Simulation summary

short-circuited capacitor of tetragonal P4mm PbZr₀.₅Ti₀.₅O₃(001) with O-terminated RuO₂(101) electrodes, 11 cation planes thick, ending in (Zr,Ti)O2, ordered alloy, rutile RuO2 strained to fit the film, abrupt single-domain model, at the interface that the polarization points toward
functional: r2SCAN+rVV10
remark: not checked against measurements; the electrode is strained by up to 5.5%; an electrode reconstructed; the film reconstructed here
number of contacts per unit area between film Ti and electrode O atoms: 3.1 per nm²
shortest contact distance between film Ti and electrode O atoms: 1.81 angstrom
avg. contact length, film Ti to electrode O: 1.84 angstrom
number of contacts per unit area between film Zr and electrode O atoms: 5.2 per nm²
shortest contact distance between film Zr and electrode O atoms: 1.96 angstrom
avg. contact length, film Zr to electrode O: 2.14 angstrom

a shorted capacitor of tetragonal (P4mm) BaTiO3 (001) on SrO-ended SrRuO3(001) and under SrO-ended SrMoO3(001), 17 cation planes thick, ending in TiO2, cubic perovskite SrRuO3 and cubic perovskite SrMoO3 strained to fit the film, abrupt single-domain model, polarized away from the top interface, reached by spontaneous reversal from the opposite polarity, at the interface that the polarization points toward
functional: r2SCAN+rVV10
remark: not checked against measurements
number of contacts per unit area between film Ti and electrode O atoms: 6.4 per nm²
shortest contact distance between film Ti and electrode O atoms: 1.82 angstrom
avg. contact length, film Ti to electrode O: 1.82 angstrom
number of contacts per unit area between film O and electrode Sr atoms: 25.4 per nm²
shortest contact distance between film O and electrode Sr atoms: 2.84 angstrom
avg. contact length, film O to electrode Sr: 2.84 angstrom